compound	space group	system	theory	remark	result
(111) face of silicon capped with hydrogen atoms	-	reaction SiH4(g) + H* → SiH3* + H2(g) (exchange with a surface group; the molecule's Si atom gives one of its own H atoms to the leaving group, and takes the surface's) at a surface Si atom, A = 1.15 nm² per surface cell	RPBE//r²SCAN+rVV10	not checked against measurements	barrier height referenced to the adsorbed state 2.27 eV; apparent activation energy (TS relative to the separated reactants) 2.36 eV; reverse barrier from the adsorbed products 2.31 eV; ΔE‡_overall, largest rise from any state to a subsequent one, desorption step included 2.36 eV
amorphous phase of Si4O5N2	-	reaction Si-N + HF → Si-F + H-N of one molecule with one Si-N bond, one representative bond, length 1.73 Å, reacting Si center with 2 O and 2 N neighbors, departing N with 3 Si at 107° and 129° relative to the bond	r²SCAN+rVV10	a learned potential made the glass	ZPE correction to the energy of the reactant complex (relative to the isolated molecule and pristine glass) 0.08 eV
gaseous ZnMe(GeH3)	-	-	PBE0-D3(BJ)	-	total dipole moment 1.15 D; E(HOMO) -7.03 eV; calculated HOMO–LUMO gap 6.33 eV; zero-point vibrational correction 152.1 kJ mol⁻¹; standard-state entropy at 298 K 339 J/(mol K); ω of the strongest IR band (harmonic) 2107 cm⁻¹
In-Ga-Zn oxide (amorphous, 5:1:6 metal atomic ratio)	-	O atom (bonded to 4 In; 2.27 Å from the defect) at an O vacancy holding one H (charge -1; as H on metal; the missing O was bonded to 4 In; nearest metals In at 1.7 Å, In at 2.2 Å, In at 2.3 Å, In at 2.6 Å and In at 3.7 Å)	HSE06 on r²SCAN geometries	such values missed their lab check; a learned potential made the glass; it may ionize in a larger cell; metals trap two of the electrons, and in HSE06 such forms are almost never as stable as charge +1	electric quadrupole coupling constant C_Q of the O-17 nucleus -2.24 MHz
Ni(CO)4 adsorbed on the mixed aluminum/nickel-terminated (110) face of NiAl already covered with 3.2 CH3 species per square nanometer	-	in-plane cell area 0.94 nm²	RPBE//rev-vdW-DF2	the same calculation in rev-vdW-DF2 missed its lab check on clean surfaces; it may split as it lands; it binds differently on the clean surface	shift in adsorption energy vs. the clean surface (positive if weaker) -0.83 eV
adsorbed CH3O on the Al/Rh-terminated (110) surface of RhAl	-	in-plane cell area 1.01 nm²	rev-vdW-DF2	-	work function of the adsorbate-covered surface at 1.0 per nm² 4.43 eV; adsorbate Bader charge, averaged over the adlayer, at 1.0 adsorbates/nm² -0.84 e; work function of the adsorbate-covered surface at 2.0 per nm² 3.93 eV; adsorbate Bader charge, averaged over the adlayer, at 2.0 adsorbates/nm² -0.84 e; work function of the adsorbate-covered surface at 4.0 per nm² 3.14 eV; adsorbate Bader charge, averaged over the adlayer, at 4.0 adsorbates/nm² -0.85 e
an O vacancy with added F near the interface of amorphous HfO2 on amorphous InGa3Zn2O8	-	1.0 Å into the amorphous HfO2 from interface 1	HISS	one site in one model; includes a wider rearrangement of the stack; a lower structure may be missing; not checked against measurements	detachment energy of fluorine as a free atom when the Fermi level lies at the valence band edge of amorphous InGa3Zn2O8 1.07 eV; E_b(F) at E_F = midgap of a-InGa3Zn2O8 (vs. free F atom, E_b > 0 means bound) 2.97 eV; detachment energy of fluorine as a free atom when the Fermi level lies at the conduction band edge of amorphous InGa3Zn2O8 4.88 eV
h-boron nitride	P6_3/mmc, No. 194	H interstitial next to C substituting for B (H_i–C_B), at the measured lattice, charge 0, C3v symmetry, atom: the defect's C, with 1 H and 3 N as neighbours	r²SCAN	-	on-site force constant along the stiffest axis (all other atoms fixed) 56.7 eV/Å²; on-site force constant along the intermediate principal axis (all other atoms fixed) 42.8 eV/Å²; on-site IFC (softest axis, other atoms fixed) 42.8 eV/Å²